Simulation summary

* LaAgSeTe (space group P21/c): evGW@r2SCAN theoretical maximum gap around the Fermi energy 1.485 eV, theoretical HOMO-LUMO energy gap ΔE_HL 1.485 eV